a-InGaZnO4, O atom (neighbours Ga at 1.89 Å (which has 4 O), Ga at 1.90 Å (4 O), In at 2.28 Å (6 O)), quenched, defect-free, sample ID 5, 1 eV broadening applied, energy calibrant: measured ZnO peak; r2SCAN with half a core hole (remark: such values missed their lab check; a learned potential made the glass); onset energy of the oxygen K-edge NEXAFS spectrum at the 0.25 Mb level: 532.35 eV; spectral centroid Ec of the oxygen K-edge absorption in the range 528 to 548 eV: 538.75 eV; E_peak (O K-edge XAS, peak 1 of 3): 534.8 eV; photon energy of O K-edge absorption peak 2 of 3: 538.7 eV; position of the 3rd of 3 oxygen K-edge X-ray absorption peaks: 545.5 eV